formula	space group	method	electron density of states mass [m_e]	effective density of conduction states at 300 K [per cm³]	distance to the next conduction band [eV]	hole mass [m_e]	hole density of states mass [m_e]	effective density of valence states at 300 K [per cm³]
CrB2O6	Ibam, no. 72	r²SCAN	7.0	4.7e+20	0.01	3.6	6.9	4.6e+20